DFT results

CaTiO3 (Pm-3m), on the lattice of SrTiO3; PBEsol (remark: without LO-TO splitting); highest Γ-point phonon frequency 537 cm⁻¹
cubic Y2O3 (Ia-3), at 4 GPa; PBEsol; lattice parameter a 10.45 Å; density ρ 5.253 g/cm3; ⟨d_NN⟩ 2.218 Å; minimum first-shell distance around Y 2.215 Å; first-shell Y bond distance (max.) 2.306 Å; volumetric change -2.503 % [experiment: Y2O3 (cubic, Ia-3) at ambient pressure: a = 10.621 Å, density 5 g/cm³ (theoretical density, X-ray and pycnometer)]
MoSSe (P63mc), +2.4% biaxial strain in the (0001) plane, other dimensions held; PBE+D3(BJ); elastic strain energy 15.31 meV atom⁻¹; half-trace of the in-plane stress tensor (compression negative) 5.558 GPa
W3MoO12 (Pmm2); HSE06@PBE; calculated minimum direct energy gap 2.007 eV